Calculated properties

| formula | symmetry | functional | result |
|---|---|---|---|
| thallium copper gold selenide Tl₂CuAuSe₄ | I4̄ | r²SCAN+rVV10 | formation enthalpy -0.18 eV per atom |
| CaAgAl3 | I4mm | DFT-r2SCAN | formation enthalpy -0.30 eV per atom |
| ordered AgIn₀.₅Al₀.₅Te₂ | I4̄ | DFT-HSE06 | calculated Eg 1.52 eV |
| C₉H₁₂N₂O₃ | P1̄ | r²SCAN+rVV10 | shear elastic modulus 6.5 GPa; Young's modulus E 16.9 GPa; negative ratio of transverse to axial strain 0.31; calculated density 1.49 g/cm³; incompressibility K 14.2 GPa; elastic anisotropy (universal index) 2.1 |